Simulation summary

* hexagonal SnCdEu [P63mc], (10-10) slab, film 8.5 angstroms in thickness: HISS (remark: doubtful) density of states within about 0.2 eV of the Fermi energy 0.364 states/eV per atom
* cubic SnIn3 [Pm-3m], (111) slab, film 5.4 angstroms in thickness: DFT-HSE06 (remark: doubtful) density of states within about 0.2 eV of the Fermi energy 0.338 states/eV per atom
* orthorhombic AlAu2Ca [Pnma], (100) slab, film 7.5 angstroms in thickness: r2SCAN+SOC density of states within about 0.2 eV of the Fermi energy 0.459 states/eV per atom
* cubic HgPd [P213]: BLYP density of states within about 0.2 eV of the Fermi energy 0.387 states/eV per atom
* Ir2YP2, (100) film, film thickness ~8 Å, plane indexed on the ordered lattice, Pt replacing the outermost Ir atoms: DFT-r2SCAN density of states within about 0.2 eV of the Fermi energy 0.532 states/eV per atom
* Y3Co [Pnma], (001) surface, 6.2 Å film: DFT-PBEsol density of states within about 0.2 eV of the Fermi energy 1.303 states/eV per atom
* Zr4AuIn3 [P4/mmm], (110) surface, 6.6 Å film: r2SCAN+D3(BJ) (remark: doubtful) density of states within about 0.2 eV of the Fermi energy 0.906 states/eV per atom
* monoclinic TaHfS3Se [Pm], sheet, 2-layer: optB88-vdW density of states within about 0.2 eV of the Fermi energy 0.386 states/eV per atom